First-principles data

We ran LAK on r2SCAN geometries on an O atom (bonded to 3 In and 1 Ga; 3.34 Å from the defect) at an O vacancy holding two H (charge 0; as one H on metal and a hydroxyl; the missing O was bonded to 3 In; nearest metals In at 2.0 Å, In at 2.1 Å, In at 2.3 Å, Zn at 3.0 Å and Zn at 3.2 Å) in amorphous InGaZnO4 (a-InGaZnO4) (remark: such values missed their lab check; a learned potential made the glass; it may ionize in a larger cell; includes a lasting rearrangement of the glass) and found that its ¹⁷O quadrupolar coupling constant C_Q is 3.06 MHz.